Calculated properties

With PBEsol on HSE06 geometries, we obtain for Pd on Al's site in alpha-Al2O3 (R-3c) (charge -1, spin 1, about C3 symmetry, nucleus: Pd with 6 O at 2.07 to 2.18 Å, part of the defect and with the most spin) (remark: transition-metal guests' couplings missed their lab check; the orbital term is left out, and may be large) an axial ¹⁰⁵Pd hyperfine coupling b (A∥ = a + 2b) of 2.19 MHz.